## Mo (space group Im-3m), I trapped at a vacancy, I next to 14 Mo, including the vacancy's formation, I taken from HI with release of H2
PBEsol on rescaled r2SCAN geometries results
remark: not checked against measurements
solution energy E_sol excluding zero-point energy: 2.83 eV
solution energy with zero-point vibrational energy (ZPVE) evaluated at the r2SCAN level: 2.85 eV

## NiAl (nickel monoaluminide) (space group Pm-3m), Bi-on-Al substitution
r²SCAN results
remark: not checked against measurements
solution energy of Bi relative to bulk Bi and bulk Al: 3.78 eV

## nickel interstitial in amorphous ZrO2, net charge +2, Fermi energy at midgap, cell average over ground-state sites
PBEsol on r2SCAN geometries results
remark: not checked against measurements; a learned potential made the glass
insertion energy relative to bulk Ni: 0.81 eV
dissolution energy with respect to a free Ni atom: -4.65 eV

## titanium monosilicide (space group No. 62), V_Si–S complex, S coordinated by 7 Ti and 2 Si, vacancy formation energy included, S from H2S releasing H2, removed Si referenced to elemental Si
r²SCAN results
remark: not checked against measurements
solution energy E_sol excluding zero-point energy: 0.54 eV
ZPE-corrected solution energy: 0.45 eV

## titanium diboride (space group No. 191), V_Ti–F complex, F neighboring 1 B, incl. Ti vacancy formation, μ_F from HF with H2 as product, μ_Ti from pure Ti
PBEsol on rescaled r2SCAN geometries results
remark: not checked against measurements
solution energy E_sol excluding zero-point energy: 9.07 eV
solution energy with zero-point vibrational energy (ZPVE) evaluated at the r2SCAN level: 9.03 eV

## iridium monosilicide (space group No. 62), Ca dopant on a Si site (Ca_Si), rich limits from the elemental reference phases or the onset of spontaneous vacancy formation, neglecting secondary compound phases
r²SCAN results
remark: not checked against measurements; may not be converged with the cell's size
defect formation energy of dissolved Ca, Ir-rich chemical potentials, bulk Ca reference: 1.29 eV
defect formation energy of dissolved Ca, Si-rich chemical potentials, bulk Ca reference: 2.75 eV

## extra Sb atom in amorphous sp²-bonded BN, net charge +1, Fermi energy at midgap, cell average over ground-state sites
PBEsol on r2SCAN geometries results
remark: not checked against measurements; the glass is a bond-switching model; the guest binds to a flaw of the glass in some cells; the glass settled further in some cells
insertion energy relative to bulk Sb: 1.47 eV
dissolution energy with respect to a free Sb atom: -1.63 eV

## silver (space group No. 225), Cl–vacancy complex, Cl neighboring 12 Ag, incl. vacancy formation, μ_Cl from Cl2(g)
r2SCAN+rVV10 on rescaled r2SCAN geometries results
remark: not checked against measurements
solution energy E_sol excluding zero-point energy: -0.15 eV
solution energy with zero-point vibrational energy (ZPVE) evaluated at the r2SCAN level: -0.14 eV

## IrO2 (space group P42/mnm), interstitial B, most stable site, B next to 4 O, B taken from B2H6 with release of H2
PBEsol on rescaled r2SCAN geometries results
remark: not checked against measurements
solution energy E_sol excluding zero-point energy: 0.08 eV
solution energy with zero-point vibrational energy (ZPVE) evaluated at the r2SCAN level: -0.21 eV

## NbN (space group P-6m2), interstitial F, most stable site, F next to 3 Nb and 6 N, F taken from F2 gas
RPBE on rescaled r2SCAN geometries results
remark: not checked against measurements
solution energy E_sol excluding zero-point energy: 1.15 eV
solution energy with zero-point vibrational energy (ZPVE) evaluated at the r2SCAN level: 1.23 eV

## an extra Co atom in amorphous HfAl2O5, charge 0, mean over cells' lowest sites
PBEsol on r2SCAN geometries results
remark: not checked against measurements; a learned potential made the glass; the glass settled further in some cells
insertion energy relative to bulk Co: 2.69 eV
dissolution energy with respect to a free Co atom: -3.13 eV

## interstitial Co in a-C:H (36 at.% H), net charge +1, Fermi energy at midgap, cell average over ground-state sites
r²SCAN results
remark: not checked against measurements; the glass is a bond-switching model
insertion energy relative to bulk Co: 2.31 eV
dissolution energy with respect to a free Co atom: -2.31 eV

## nickel (space group No. 225), P–vacancy complex, FM, P coordinated by 12 Ni, including the vacancy formation energy, relative to P2 gas
RPBE results
remark: not checked against measurements
solution energy E_sol excluding zero-point energy: -1.50 eV
ZPE-corrected solution energy: -1.49 eV

## tantalum nitride (space group No. 189), Sn dopant on a N site (Sn_N)
PBEsol on r2SCAN geometries results
remark: not checked against measurements; may not be converged with the cell's size
E_sol(Sn) vs. bulk Sn and N2: 11.36 eV

## niobium disilicide (space group No. 180), Zr dopant on a Nb site (Zr_Nb), rich limits from the elemental reference phases or the onset of spontaneous vacancy formation, neglecting secondary compound phases
PBEsol on r2SCAN geometries results
remark: not checked against measurements
defect formation energy of dissolved Zr, Nb-rich chemical potentials, bulk Zr reference: 0.09 eV
defect formation energy of dissolved Zr, Si-rich chemical potentials, bulk Zr reference: -1.88 eV

## ZrN (space group Fm-3m), Fe on N's site, rich limits set by the pure elements or spontaneous vacancies, ignoring other compounds
RPBE on r2SCAN geometries results
remark: not checked against measurements
defect formation energy of dissolved Fe, Zr-rich chemical potentials, bulk Fe reference: 2.75 eV
defect formation energy of dissolved Fe, N-rich chemical potentials, bulk Fe reference: 4.72 eV

## Ta5N6 (space group No. 193), Os dopant on a N site (Os_N)
r²SCAN results
remark: not checked against measurements; the ideal crystal is unstable in this method
E_sol(Os) vs. bulk Os and N2: 5.43 eV

## rhodium silicide (space group No. 62), Ca dopant on a Si site (Ca_Si), rich limits from the elemental reference phases or the onset of spontaneous vacancy formation, neglecting secondary compound phases
optB86b-vdW on r2SCAN geometries results
remark: not checked against measurements
defect formation energy of dissolved Ca, Rh-rich chemical potentials, bulk Ca reference: 0.81 eV
defect formation energy of dissolved Ca, Si-rich chemical potentials, bulk Ca reference: 2.38 eV

## palladium interstitial in amorphous Ru70Ta30, initially placed in the largest voids and relaxed, averaged over sites
RPBE on r2SCAN geometries results
remark: not checked against measurements; a learned potential made the glass
insertion energy relative to bulk Pd: 0.20 eV

## pentatitanium trisilicide (space group No. 193), interstitial S (S_i), minimum-energy position, CN = 6 (S–Ti), via dissociation of H2S into dissolved S and free H2
PBEsol on rescaled r2SCAN geometries results
remark: not checked against measurements
solution energy E_sol excluding zero-point energy: -3.15 eV
solution energy with zero-point vibrational energy (ZPVE) evaluated at the r2SCAN level: -3.22 eV

## Ta2C (space group P-3m1), Cd on C's site, rich limits set by the pure elements or spontaneous vacancies, ignoring other compounds
r²SCAN results
remark: not checked against measurements
defect formation energy of dissolved Cd, Ta-rich chemical potentials, bulk Cd reference: 7.64 eV
defect formation energy of dissolved Cd, C-rich chemical potentials, bulk Cd reference: 9.83 eV

## TiAlN2 (space group No. 141), V_N–S complex, S with 3 Al, 3 Ti, 2 N neighbours, energy includes forming the N vacancy, S source H2S with H2 as by-product, removed N to the pure element
r²SCAN results
remark: not checked against measurements
solution energy E_sol excluding zero-point energy: 4.17 eV
ZPE-corrected solution energy: 4.11 eV

## ruthenium monosilicide (space group No. 221), Li dopant on a Si site (Li_Si), rich limits from the elemental reference phases or the onset of spontaneous vacancy formation, neglecting secondary compound phases
r²SCAN results
remark: not checked against measurements; may not be converged with the cell's size
defect formation energy of dissolved Li, Ru-rich chemical potentials, bulk Li reference: -1.22 eV
defect formation energy of dissolved Li, Si-rich chemical potentials, bulk Li reference: -0.95 eV

## titanium (space group No. 194), substitutional Ca atom (Ca_Ti)
optB86b-vdW on r2SCAN geometries results
remark: not checked against measurements
heat of solution of Ca from bulk calcium: 1.90 eV